Calculated properties

EAM (force field) gives TaMo (Cmmm) (+0.8% (001) biaxial strain) a total energy per atom referenced to zero strain of 2.407 meV/atom and an average in-plane stress (tensile positive) of 2.854 GPa.